Simulation summary

DFT-PBEsol run on Al2NP [Pmn21] finished: density = 2.819 g/cm³, mean distance to the nearest neighbour = 2.018 Å, lattice constant a = 3.420 Å, lattice constant b = 6.196 Å, lattice constant c = 5.500 Å, mean distance from Al to its nearest neighbour = 1.935 Å
DFT-r2SCAN run on Ca2O6SnTi [P4/mmm, #123] finished: density = 4.640 g/cm³, mean distance to the nearest neighbour = 2.112 Å, lattice constant a = 5.570 Å, lattice constant c = 3.954 Å, mean distance from Ca to its 12 nearest neighbours = 2.789 Å